Within TASK, a near-interfacial C_i defect in the SiO₂-on-4H-SiC(1-100) structure (site 0.6 Å deep on the a-SiO₂ side of interface 2, coordination 1 C + 1 O for q = +2, 1 C + 2 Si for q = -2) (remark: one site in one model; not converged with the cell's size; the same calculation in HSE06 missed its lab check) is found to have an effective Hubbard correlation energy U of the defect at charge -1 of 0.40 eV.
Within DFT-HSE06, an interfacial O vacancy in the SiO₂/Si(001) model 3 (a-SiO₂ side, 4.2 Å from interface 1, site with 2 Si nearest neighbors) (remark: one site in one model; this method missed its lab check) is found to have an effective Hubbard correlation energy U of the defect at charge +1 of -2.15 eV.
Within HISS, substitutional nitrogen (N_O) near the interface in an amorphous Al₂O₃-on-InGa₃Zn₂O₈ stack, both layers amorphous (site in the amorphous InGa₃Zn₂O₈ film, 0.2 Å off interface 1, bonds to 1 aluminum, 1 gallium and 1 zinc) (remark: one site in one model; not converged with the cell's size; the same calculation in HSE06 missed its lab check) is found to have an effective Hubbard correlation energy U of the defect at charge 0 of 0.52 eV.
Within DFT-HSE06, interstitial H near the interface of SiO₂ with Al₀.₂₅Ga₀.₇₅N of either polarity (depth 4.8 Å in Al₀.₂₅Ga₀.₇₅N from interface 2 (N-polar (000-1) Al₀.₂₅Ga₀.₇₅N/SiO₂), q = +1: bonded to 1 N, q = -1: bonded to 3 Al) (remark: one site in one model; this method missed its lab check) is found to have an effective Hubbard correlation energy U of the defect at charge 0 of -2.08 eV.